Formula & Space group & System & Method & Remark & Result \\
\hline
zircon-type HfSiO$_4$ & - & substitutional Ge on the Hf site, charge +1, spin 1/2, about C1 symmetry, nucleus: O with 1 Si at 1.68 Å, 1 Ge at 1.93 Å and 1 Hf at 2.37 Å, 2.62 Å from the atom with the most spin & PBEsol on HSE06 geometries & the sign means little, as η is near 1 & ¹⁷O quadrupole coupling constant -5.94 MHz \\
sapphire (Al$_2$O$_3$) & - & O vacancy defect adjacent to substitutional Hf on the Al site, charge -2, spin 1/2, about C1 symmetry, nucleus: O with 4 Al at 1.88 to 1.93 Å, 3.38 Å from the atom with the most spin & r2SCAN on HSE06 geometries & the sign means little, as η is near 1 & ¹⁷O quadrupole coupling constant 2.01 MHz \\
α-quartz GeO2 & P3121 & Ti on Ge's site, charge +1, spin 1/2, about C1 symmetry, nucleus: O with 1 Ge at 1.85 Å and 1 Ti at 1.99 Å, with the most spin & r2SCAN on HSE06 geometries & a lower, rearranged state exists & ¹⁷O quadrupole coupling constant -10.8 MHz; N↑ − N↓ in the atom's Voronoi cell 0.744 electrons \\
monoclinic HfO$_2$ & P2$_1$/c & substitutional Zr on the Hf site adjacent to substitutional Si on the Hf site, charge +1, spin 1/2, about C1 symmetry, nucleus: O with 3 Hf at 2.07 to 2.18 Å and 1 O at 2.18 Å, with the most spin & r2SCAN on HSE06 geometries & - & ¹⁷O quadrupole coupling constant -6.81 MHz; N↑ − N↓ in the atom's Voronoi cell 0.478 electrons \\
tetragonal rutile SnO$_2$ & - & substitutional S on the O site, charge +1, spin 1/2, about C2v symmetry, nucleus: O with 3 Sn at 2.07 to 2.08 Å, 2.9 Å from the atom with the most spin, mean of 4 alike & r2SCAN on HSE06 geometries & this charge is never the stable one & ¹⁷O quadrupole coupling constant 5.83 MHz; N↑ − N↓ in the atom's Voronoi cell 0.030 electrons \\
tetragonal SrTiO3 & I4/mcm & Mo on Ti's site, charge +1, spin 1/2, about C1 symmetry, nucleus: O with 1 Ti at 1.93 Å, 1 Mo at 2.00 Å and 2 Sr at 2.70 to 2.76 Å, 2.0 Å from the atom with the most spin & r2SCAN on HSE06 geometries & some of the distortion may be the host's own & ¹⁷O quadrupole coupling constant -1.61 MHz; N↑ − N↓ in the atom's Voronoi cell 0.039 electrons \\
monoclinic ZrO$_2$ & - & interstitial H atom adjacent to substitutional Y on the Zr site, charge +1, spin 1/2, about C1 symmetry, nucleus: O with 3 Zr at 2.06 to 2.14 Å, 4.96 Å from the atom with the most spin & r2SCAN on HSE06 geometries & a lower, rearranged state exists & ¹⁷O quadrupole coupling constant 0.84 MHz; N↑ − N↓ in the atom's Voronoi cell 0.034 electrons \\
MgO & Fm-3m & Na on Mg's site next to a vacancy of O, charge 0, spin 1/2, about C4v symmetry, nucleus: O with 6 Mg at 2.09 to 2.13 Å, 2.09 Å from the atom with the most spin, mean of 4 alike & PBEsol on HSE06 geometries & the sign means little, as η is near 1 & ¹⁷O quadrupole coupling constant -0.49 MHz \\
bixbyite Y$_2$O$_3$ & - & O vacancy defect adjacent to substitutional Hf on the Y site, charge 0, spin 1/2, on the Y site with 6 O at a mean 2.28 Å, about C1 symmetry, nucleus: O with 4 Y at 2.23 to 2.29 Å, 4.51 Å from the atom with the most spin & r2SCAN on HSE06 geometries & - & ¹⁷O quadrupole coupling constant 0.59 MHz; N↑ − N↓ in the atom's Voronoi cell 0.035 electrons \\
cubic In$_2$O$_3$ & - & In vacancy defect adjacent to substitutional N on the O site, charge 0, spin 1, on the In site with 6 O at a mean 2.19 Å, about C1 symmetry, nucleus: O with 1 N at 1.24 Å, 1.24 Å from the atom with the most spin & r2SCAN on HSE06 geometries & - & ¹⁷O quadrupole coupling constant -7.42 MHz; N↑ − N↓ in the atom's Voronoi cell 0.580 electrons \\
hafnium zirconium oxide (HfZrO$_4$) & Pc & interstitial H atom adjacent to substitutional La on the Hf site, polar orthorhombic phase, Hf and Zr in alternate (001) planes, charge -1, spin 1/2, about C1 symmetry, nucleus: O with 1 H at 1.02 Å, 1 Hf at 2.09 Å, 1 Zr at 2.22 Å and 1 La at 2.48 Å, 3.51 Å from the atom with the most spin & r2SCAN on HSE06 geometries & this charge is never the stable one & ¹⁷O quadrupole coupling constant -6.43 MHz; N↑ − N↓ in the atom's Voronoi cell 0.072 electrons \\
rutile TiO$_2$ & - & substitutional Ir on the Ti site, charge +1, spin 1, about D2h symmetry, nucleus: O with 1 Ir at 1.91 Å and 2 Ti at 2.04 to 2.05 Å, 1.91 Å from the atom with the most spin, mean of 2 alike & r2SCAN on HSE06 geometries & - & ¹⁷O quadrupole coupling constant -4.09 MHz; N↑ − N↓ in the atom's Voronoi cell 0.184 electrons \\
β-Ga$_2$O$_3$ & C2/m & substitutional Zn on the Ga site adjacent to substitutional Mg on the Ga site, charge 0, spin 1, on the Ga site with 4 O at a mean 1.84 Å and the Ga site with 6 O at a mean 2.00 Å, about C1 symmetry, nucleus: O with 3 Ga at 1.87 to 2.00 Å, 3.97 Å from the atom with the most spin & r2SCAN on HSE06 geometries & the ground state is unsure & ¹⁷O quadrupole coupling constant 1.41 MHz; N↑ − N↓ in the atom's Voronoi cell 0.228 electrons \\
wurtzite ZnO & P63mc & Ag on Zn's site next to a vacancy of Zn, charge -2, spin 1/2, about Cs symmetry, nucleus: O with 4 Zn at 1.95 to 1.98 Å, 4.75 Å from the atom with the most spin, mean of 2 alike & PBEsol on HSE06 geometries & - & ¹⁷O quadrupole coupling constant 0.49 MHz; N↑ − N↓ in the atom's Voronoi cell 0.010 electrons \\
Si2N2O & Cmc21 & N on O's site next to O on N's site, charge -1, spin 1/2, about C1 symmetry, nucleus: O with 2 Si at 1.61 to 1.63 Å, 1.61 Å from the atom with the most spin & r2SCAN on HSE06 geometries & this charge is never the stable one & ¹⁷O quadrupole coupling constant -4.31 MHz; N↑ − N↓ in the atom's Voronoi cell 0.089 electrons \\